Calculated properties

* Li4OsH6 (R-3c, #167), neutral osmium monovacancy (V_Os), supercell of 44 atoms: r²SCAN (remark: doubtful: the run may have ended in a false, metastable or unconverged electronic or spin state) largest atomic spin magnetic moment 0.345 μ_B
* Pd4Mg3Al (Im-3m): EAM (force field) highest zone-center phonon frequency of the computed cell 337.7 cm⁻¹, enthalpy of mixing ΔH_mix from the Pm-3m end members PdAl and PdMg 1.107 meV atom⁻¹
* Ba4Sc3O10 (I4/mmm), neutral Ba vacancy (9-fold site), 34-atom cell: HSE DOS within ~0.4 eV of EF 0.758 states/eV per atom
* Sc6Cu5Zn (Cmmm): SOGGA DOS within ~0.4 eV of EF 0.863 states/eV per atom
* Sn3SeTe2 (11-20) surface (P-3m1, #164), 8.7 Å thick layer: GGA-PBEsol surface formation energy 0.33 J m-2
* HfTiAu2 (C2/m): PBEsol+SOC DOS within ~0.4 eV of EF 0.870 states/eV per atom, largest atomic spin magnetic moment 0.888 μ_B, largest single-atom μ_orb (magnitude) 0.008 μ_B
* NiAl5 (P-3m1), (11-20) surface, 7.0 Å film: HSE calculated VBM–CBM gap 0.00 eV
* MgBi2 (C2/m, #12): DFT-LDA DOS within ~0.2 eV of EF 0.409 states/eV per atom
* Zr3Sn (Cmcm), (001) surface, 10.3 Å film: HSE DOS within ~0.2 eV of EF 0.887 states/eV per atom
* In4Ga3N7 (Cm, #8), substitutional tin impurity at the indium site (Sn_In) (site 3 of 4), site fraction 1/12: HSE calculated largest energy gap near the Fermi level 0.537 eV, calculated energy gap between occupied and unoccupied states 0.000 eV
* HfNbAu (P4/nmm, #129), neutral hafnium-on-niobium antisite defect (Hf_Nb), supercell of 24 atoms: TM DOS within ~0.4 eV of EF 0.790 states/eV per atom
* ScCu4ZnAl2 (P4/mmm), neutral Cu-on-Sc antisite, 32-atom cell, from the pure elements: r²SCAN formation enthalpy 1.34 eV
* cubic spinel cadmium indium oxide: MACE-MPA-0 (machine-learned potential) formation energy per atom -1.61 eV/atom
* CaCo6As4 (P-6m2, #187), substitutional rhodium impurity at the cobalt site (Rh_Co) (11-fold site), site fraction 1/18: r²SCAN+rVV10 DOS within ~0.4 eV of EF 0.650 states/eV per atom
* CuFeI4 (C2, #5), substitutional cadmium impurity at the iron site (Cd_Fe), site fraction 1/6: r²SCAN total spin moment ms of the cell 4 μ_B, largest atomic spin magnetic moment 3.714 μ_B
* Ba4Au3Zn (Pmm2), neutral Zn vacancy, 32-atom cell, from the pure elements: GGA-PBEsol formation enthalpy 0.39 eV
* KRbLiHgF6 (F-43m, #216): r²SCAN (remark: doubtful: the cell and its end members may not have kept one structure) enthalpy of mixing ΔH_mix from the Fm-3m end members Rb2LiHgF6 and K2LiHgF6 1.451 meV atom⁻¹
* PdCu4Sb (F-43m), neutral N interstitial, 24-atom cell, from the pure elements: GGA-PBEsol formation enthalpy 1.78 eV
* Hf4Sb2AsP (P-3m1), (11-20) surface, 9.5 Å film: r²SCAN+D3(BJ)-ATM workfunction 4.06 eV
* anti-NiAs-type niobium(III) nitride, substitutional tungsten impurity at the niobium site (W_Nb), site fraction 1/18: r²SCAN DOS within ~0.4 eV of EF 0.155 states/eV per atom
* Sr2MgIr4Ge3 (P-4m2, #115): MS-PBEl DOS within ~0.4 eV of EF 0.367 states/eV per atom
* V2FeNiSn2 (I-42d): GGA-PBEsol V/N 15.9 A^3/atom
* SnGe3STe3 (Pm, #6): GGA-PBEsol formation energy per atom -0.16 eV/atom
* RhSbSe4, substitutional arsenic impurity at the selenium site (As_Se) (next to 1 Rh and 2 Sb) in a sheet, site fraction 1/24: r²SCAN cell parameter a 3.719 Å, b 6.496 Å, geometric thickness (center to center of the outermost atoms) 3.101 Å, average bond length at the dopant site (3 nearest neighbors) 2.615 Å, areal strain based on area per atom -0.270 %